DFT results

formula; space group; theory; result
Sr3Sc2O6; I4/mmm; SevenNet-0 (machine-learned potential); "G_Hill 47.11 GPa; Young's modulus E in the Hill approximation 122.6 GPa; elastic stiffness coefficient c11 147.6 GPa; elastic stiffness coefficient c12 102.4 GPa; elastic stiffness coefficient c13 60.45 GPa; elastic stiffness coefficient c33 184.1 GPa"
PtAu3; I4/mmm; r²SCAN+SOC; volume 16.8 Å3/atom